Formula & Symmetry & System & Theory & Remark & Result \\
\hline
HO$_2$⁻-mediated oxidation of the Si-Si bond of Si(OH)$_3$-Si(SiH$_3$)$_2$GeH$_3$ (cluster model for SiGe) in water & - & 1 M etchant, +3 explicit H2O, multi-step oxidation & LC-ωPBE-D3(BJ)/SMD//B3LYP-D4 & this method missed its lab check; the change with temperature is unreliable & decadic logarithm of the Eyring–Polanyi rate per bond in s⁻¹ at 80 °C with etchant at 1 mol dm⁻³ 2.7 \\
α-Al2O3 & R-3c & Ga on Al's site next to Zr on Al's site, charge 0, spin 1/2, about C1 symmetry, nucleus: Ga with 6 O at 1.89 to 2.08 Å, part of the defect, 2.85 Å from the atom with the most spin & HSE06 & this charge is never the stable one & nuclear quadrupole coupling constant (NQCC) of gallium-69 13.4 MHz; η$_{EFG}$ 0.08; site spin magnetisation (Voronoi-cell integration) 0.002 electrons; integrated d spin density inside the atomic PAW sphere 0.001 electrons \\
a shorted capacitor of wurtzite Al0.67Sc0.33N (0001) on Pt(111) and under Pd(111) & - & 8 cation planes thick, ordered alloy with zigzag chains of the rarer cation, fcc Pt and fcc Pd strained to fit the film, abrupt single-domain model, polarized toward the top interface & r²SCAN+rVV10 & not checked against measurements & out-of-plane polarization at the film center normalized to the bulk value 100 % \\
protolytic elimination of HCl from GeClI$_3$ + HI to form GeI$_4$ in the gas phase & - & - & transition-state theory with Eckart tunneling on ωB97M-V//ωB97X-D3(BJ) & this method missed its lab check on rates & log10 of the reaction efficiency k/k$_{coll}$ at 100 °C in the high-pressure limit -24.8; log10 of the reaction efficiency k/k$_{coll}$ at 200 °C in the high-pressure limit -20.4; log10 of the reaction efficiency k/k$_{coll}$ at 300 °C in the high-pressure limit -17.6; log10 of the reaction efficiency k/k$_{coll}$ at 400 °C in the high-pressure limit -15.5 \\